Computed values

Calculations on cubic HgNa6Br6Cl2 (Fm-3m, #225) with r2SCAN+rVV10 shifted to the HSE06 gap yield a long-wavelength limit of the optical refractive index n_∞ of 1.78, an ε_inf of 3.16, a refractive index at a wavelength of 589 nm of 1.82, an Abbe coefficient of 22, a photon energy at which the direct absorption coefficient reaches 1 μm⁻¹ of 3.70 eV and a theoretical E_onset − E_g of 0.62 eV.
With r2SCAN+rVV10 shifted to the HSE06 gap, we obtain for monoclinic Ba3Al2Bi4 intermetallic (C2/c, #15) a long-wavelength limit of the optical refractive index n_∞ of 3.57, an ε_inf of 12.7, a refractive index at a wavelength of 589 nm of 4.07, an optical anisotropy Δn in the long-wavelength limit of 0.192, an optical anisotropy Δn (589 nm) of 0.472 and a photon energy at which the direct absorption coefficient reaches 1 μm⁻¹ of 1.18 eV.
Calculations on PbCd2F8 (I-42m) with r2SCAN shifted to the HSE06 gap yield a long-wavelength limit of the optical refractive index n_∞ of 1.64, an ε_inf of 2.70, a refractive index at a wavelength of 589 nm of 1.67, an optical anisotropy Δn in the long-wavelength limit of 0.005, an optical anisotropy Δn (589 nm) of 0.004 and an Abbe coefficient of 29.
Calculations on rhombohedral gadolinium molybdenum oxide Gd6MoO12 (R-3, #148) with r2SCAN shifted to the HSE06 gap yield a long-wavelength limit of the optical refractive index n_∞ of 2.14, an ε_inf of 4.58, a refractive index at a wavelength of 589 nm of 2.21, an optical anisotropy Δn in the long-wavelength limit of 0.043, an optical anisotropy Δn (589 nm) of 0.044 and an Abbe coefficient of 20.
With r2SCAN shifted to the HSE06 gap+SOC, we obtain for tetragonal calcium lead chloride CaPb2Cl6 (P42/mnm, #136) a long-wavelength limit of the optical refractive index n_∞ of 1.92, an ε_inf of 3.67, a refractive index at a wavelength of 589 nm of 1.98, an optical anisotropy Δn in the long-wavelength limit of 0.049, an optical anisotropy Δn (589 nm) of 0.049 and an Abbe coefficient of 18.
With r2SCAN shifted to the HSE06 gap, we obtain for Tl4LaNp3O12 (Im-3m) a long-wavelength limit of the optical refractive index n_∞ of 2.25, an ε_inf of 5.05, a refractive index at a wavelength of 589 nm of 2.33, an Abbe coefficient of 15, a photon energy at which the direct absorption coefficient reaches 1 μm⁻¹ of 2.95 eV and a theoretical E_onset − E_g of 0.20 eV.
With r2SCAN+rVV10 shifted to the HSE06 gap, we obtain for trigonal rubidium thallium calcium chloride RbTlCaCl6 (P312, #149) a long-wavelength limit of the optical refractive index n_∞ of 1.72, an ε_inf of 2.94, a refractive index at a wavelength of 589 nm of 1.76, an optical anisotropy Δn in the long-wavelength limit of 0.017, an optical anisotropy Δn (589 nm) of 0.021 and an Abbe coefficient of 22.
Calculations on Al2GeCl8 (C2/m) with r2SCAN+rVV10 shifted to the HSE06 gap yield a long-wavelength limit of the optical refractive index n_∞ of 1.80, an ε_inf of 3.22, a refractive index at a wavelength of 589 nm of 1.84, an optical anisotropy Δn in the long-wavelength limit of 0.085, an optical anisotropy Δn (589 nm) of 0.093 and an Abbe coefficient of 27.
With r2SCAN+rVV10 shifted to the HSE06 gap, we obtain for C15H16N2O4 (P-1) a long-wavelength limit of the optical refractive index n_∞ of 1.76, an ε_inf of 3.09, a refractive index at a wavelength of 589 nm of 1.80, an optical anisotropy Δn in the long-wavelength limit of 0.350, an optical anisotropy Δn (589 nm) of 0.384 and an Abbe coefficient of 25.
Calculations on Sr2Mn2O5 (Cmmm) with r2SCAN+U shifted to the HSE06 gap yield a long-wavelength limit of the optical refractive index n_∞ of 2.19, an ε_inf of 4.82, a refractive index at a wavelength of 589 nm of 2.35, an optical anisotropy Δn in the long-wavelength limit of 0.130, an optical anisotropy Δn (589 nm) of 0.242 and a photon energy at which the direct absorption coefficient reaches 1 μm⁻¹ of 2.51 eV.
With r2SCAN+rVV10 shifted to the HSE06 gap, we obtain for monoclinic BiAsO3 (P21/c, #14) a long-wavelength limit of the optical refractive index n_∞ of 2.23, an ε_inf of 4.99, a refractive index at a wavelength of 589 nm of 2.32, an optical anisotropy Δn in the long-wavelength limit of 0.027, an optical anisotropy Δn (589 nm) of 0.038 and an Abbe coefficient of 21.
With r2SCAN+rVV10 shifted to the HSE06 gap, we obtain for monoclinic potassium thallium bromide K5TlBr6 (C2/m, #12) a long-wavelength limit of the optical refractive index n_∞ of 1.71, an ε_inf of 2.93, a refractive index at a wavelength of 589 nm of 1.75, an optical anisotropy Δn in the long-wavelength limit of 0.000, an optical anisotropy Δn (589 nm) of 0.001 and an Abbe coefficient of 28.